First-principles data

We ran HSE06 on r2SCAN geometries on an O atom (bonded to 2 In, 1 Ga and 1 Zn at 1.88 to 2.31 Å) in InGaZnO$_{4}$ in a low-density amorphous state at 4.75 g/cm³ (quenched sample no. 2, free of defects) (remark: such values missed their lab check; a learned potential made the glass) and found that its C_Q(¹⁷O) is -2.51 MHz. When HfCl4 adsorbed on a full inhibitor layer of tris(dimethylamino)(methyl)silane (bound by SiMe(NMe2)3 + H* → SiC5H15N2* + C2H7N; 1.4 per nm²), less one molecule per cell, on amorphous SiO$_{2}$ surface bearing 4.1 OH groups per nm² (lateral cell area: 1.45 nm²) is calculated with rev-vdW-DF2//r2SCAN+rVV10 (remark: not checked against measurements; one patch of a glass that a learned potential made; the slab has a lower form), the adsorption energy of the intact molecule, negative when bound is -1.19 eV.